Simulation summary

gaseous NHCl⁻, singlet, anion of: chlorohydridonitrogen
functional: ωB97X-D3(BJ)
Hirshfeld charge on the N atom: -0.63 e
Hirshfeld charge on the H atom: 0.00 e
Hirshfeld charge on the Cl atom: -0.37 e

gaseous HNO3⁺, doublet, in loosely held pieces, cation of: nitric acid
functional: ωB97X-D3(BJ)
Hirshfeld charge on the N atom: 0.51 e
Hirshfeld spin population on the N atom: 0.00

gaseous NCl⁺, doublet, cation of: nitrogen monochloride
functional: ωB97X-D3(BJ)
Hirshfeld charge on the N atom: 0.28 e
Hirshfeld charge on the Cl atom: 0.72 e
Hirshfeld spin population on the N atom: 0.72
Hirshfeld spin population on the Cl atom: 0.28

gaseous NtBu⁺, doublet, rearranged, cation of: tert-butylnitrene
functional: ωB97X-D3(BJ)
Hirshfeld charge on the N atom: 0.07 e
Hirshfeld spin population on the N atom: 0.69

gaseous NF2Br⁻, doublet, in loosely held pieces, anion of: bromodifluoroamine
functional: ωB97X-D3(BJ)
Hirshfeld charge on the N atom: 0.03 e
Hirshfeld charge on each F atom: -0.07 e
Hirshfeld charge on the Br atom: -0.88 e
Hirshfeld spin population on the N atom: 0.74
Hirshfeld spin population on each F atom: 0.10
Hirshfeld spin population on the Br atom: 0.06

gaseous H2NO⁺, singlet, cation of: aminoxyl radical
functional: ωB97X-D3(BJ)
Hirshfeld charge on the N atom: 0.30 e
Hirshfeld charge on the O atom: 0.17 e
Hirshfeld charge on each H atom: 0.27 e

gaseous NBr⁻, quartet, in loosely held pieces, anion of: nitrogen monobromide
functional: ωB97X-D3(BJ)
Hirshfeld charge on the N atom: -0.15 e
Hirshfeld charge on the Br atom: -0.85 e
Hirshfeld spin population on the N atom: 2.86
Hirshfeld spin population on the Br atom: 0.14

gaseous NHF2⁺, doublet, cation of: difluoroamine
functional: ωB97X-D3(BJ)
Hirshfeld charge on the N atom: 0.34 e
Hirshfeld charge on the H atom: 0.29 e
Hirshfeld charge on each F atom: 0.18 e
Hirshfeld spin population on the N atom: 0.63
Hirshfeld spin population on the H atom: 0.03
Hirshfeld spin population on each F atom: 0.17

gaseous FNO⁺, doublet, in loosely held pieces, cation of: nitrosyl fluoride
functional: ωB97X-D3(BJ)
Hirshfeld charge on the N atom: 0.54 e
Hirshfeld charge on the O atom: 0.41 e
Hirshfeld charge on the F atom: 0.06 e
Hirshfeld spin population on the N atom: 0.00
Hirshfeld spin population on the O atom: 0.00
Hirshfeld spin population on the F atom: 1.00

gaseous NFBr2, name: dibromofluoroamine
functional: ωB97X-D3(BJ)
Hirshfeld charge on the N atom: -0.03 e
Hirshfeld charge on the F atom: -0.06 e
Hirshfeld charge on each Br atom: 0.05 e

gaseous NH2Br⁻, doublet, in loosely held pieces, anion of: bromoamine
functional: ωB97X-D3(BJ)
Hirshfeld charge on the N atom: -0.30 e
Hirshfeld charge on each H atom: 0.09 e
Hirshfeld charge on the Br atom: -0.87 e
Hirshfeld spin population on the N atom: 0.91
Hirshfeld spin population on each H atom: 0.05
Hirshfeld spin population on the Br atom: 0.00

gaseous F3NO⁺, doublet, in loosely held pieces, cation of: trifluoramine oxide
functional: ωB97X-D3(BJ)
Hirshfeld charge on the N atom: 0.44 e
Hirshfeld charge on the O atom: 0.17 e
least positive Hirshfeld charge on one F atom: 0.04 e
most positive Hirshfeld charge on one F atom: 0.17 e
Hirshfeld spin population on the N atom: 0.00
Hirshfeld spin population on the O atom: 0.00

gaseous NO2⁻, singlet, anion of: nitrogen dioxide
functional: ωB97X-D3(BJ)
Hirshfeld charge on the N atom: -0.14 e
Hirshfeld charge on each O atom: -0.43 e

gaseous NI3, name: nitrogen triiodide
functional: ωB97X-D3(BJ)
Hirshfeld charge on the N atom: -0.23 e
Hirshfeld charge on each I atom: 0.08 e

gaseous HNO⁻, doublet, anion of: nitroxyl
functional: ωB97X-D3(BJ)
Hirshfeld charge on the N atom: -0.48 e
Hirshfeld charge on the O atom: -0.51 e
Hirshfeld charge on the H atom: -0.01 e
Hirshfeld spin population on the N atom: 0.55
Hirshfeld spin population on the O atom: 0.42
Hirshfeld spin population on the H atom: 0.03

gaseous PhCN, name: benzonitrile
functional: ωB97X-D3(BJ)
Hirshfeld charge on the N atom: -0.24 e
least positive Hirshfeld charge on one C atom that bears no H: 0.01 e
most positive Hirshfeld charge on one C atom that bears no H: 0.08 e
least positive Hirshfeld charge on one CH group: 0.02 e
most positive Hirshfeld charge on one CH group: 0.04 e

gaseous NBr, name: nitrogen monobromide
functional: ωB97X-D3(BJ)
Hirshfeld charge on the N atom: -0.11 e
Hirshfeld charge on the Br atom: 0.11 e
Hirshfeld spin population on the N atom: 1.62
Hirshfeld spin population on the Br atom: 0.38

gaseous NH2, name: amino radical
functional: ωB97X-D3(BJ)
Hirshfeld charge on the N atom: -0.22 e
Hirshfeld charge on each H atom: 0.11 e
Hirshfeld spin population on the N atom: 0.91
Hirshfeld spin population on each H atom: 0.04

gaseous NBr3, name: nitrogen tribromide
functional: ωB97X-D3(BJ)
Hirshfeld charge on the N atom: -0.13 e
Hirshfeld charge on each Br atom: 0.04 e